At the HSE06 level, a (110) thin film of Fe2WV (thickness ≈ 8 Å, Ni substituted for the outermost Fe) shows a density of states within about 0.2 eV of the Fermi level of 0.499 states/eV per atom.
According to r²SCAN+SOC, Al5Rh4Ta(110) surface (P4/mmm, No. 123) (slab thickness = 6.2 Å) has a density of states within about 0.2 eV of the Fermi level of 0.609 states/eV per atom.
According to r²SCAN+rVV10, the (001) surface of Ta2TiO6 (P42/mnm) (13.3 Å film) has a density of states within about 0.2 eV of the Fermi level of 0.265 states/eV per atom, a spin polarisation near the Fermi level of 83.89 % and a largest spin moment on one atom of 0.630 μB.
At the r2SCAN level, Cu2BSe3(100) surface (Cmc2_1, No. 36) (slab thickness = 11.0 Å) shows a density of states within about 0.2 eV of the Fermi level of 0.606 states/eV per atom.
According to PBEsol, the (0001) surface of Hf2CuZn6 (P-3m1) (11.1 Å film) has a density of states within about 0.2 eV of the Fermi level of 0.871 states/eV per atom.
According to r²SCAN+rVV10, InY4Se3(100) surface (I4/mmm, No. 139) (slab thickness = 5.8 Å) (remark: doubtful) has a density of states within about 0.2 eV of the Fermi level of 0.439 states/eV per atom.
At the MS1 level, Rh3ScY2(110) surface (P4/mmm, No. 123) (slab thickness = 9.3 Å) shows a density of states within about 0.2 eV of the Fermi level of 0.638 states/eV per atom.
According to HSE12s, PdBaGeSi2(100) surface (I4mm, No. 107) (slab thickness = 4.4 Å) (remark: doubtful) has a density of states within about 0.2 eV of the Fermi level of 0.417 states/eV per atom.
According to rev-vdW-DF2, a (11-20) thin film of ZnCu2PdY4 (around 7 Å thick, {110} surface in the parent cubic setting) has a density of states within about 0.2 eV of the Fermi level of 0.896 states/eV per atom.
According to HISS, Sn4AuSb(001) surface (C2/c, No. 15) (slab thickness = 11.8 Å) has a density of states within about 0.2 eV of the Fermi level of 0.384 states/eV per atom.
At the HSE12s level, a (110) film of NbPd2 (about 9 Å thick) shows a density of states within about 0.2 eV of the Fermi level of 0.563 states/eV per atom.
According to rev-vdW-DF2, AlCu2Ca(11-20) surface (R3m, No. 160) (slab thickness = 10.4 Å) has a density of states within about 0.2 eV of the Fermi level of 0.555 states/eV per atom.
According to HSE06, the (110) surface of TiV5 (C2/m) (10.9 Å film) has a density of states within about 0.2 eV of the Fermi level of 0.894 states/eV per atom.
According to rev-vdW-DF2, MoTaSi2C4(11-20) surface (P3m1, No. 156) (slab thickness = 7.8 Å) has a density of states within about 0.2 eV of the Fermi level of 0.329 states/eV per atom.
At the PBEsol level, CuIrZr(100) surface (Cmcm, No. 63) (slab thickness = 4.2 Å) shows a density of states within about 0.2 eV of the Fermi level of 0.762 states/eV per atom.
At the HISS level, NiIr4Y5(110) surface (P4/mmm, No. 123) (slab thickness = 4.7 Å) (remark: doubtful) shows a density of states within about 0.2 eV of the Fermi level of 0.382 states/eV per atom.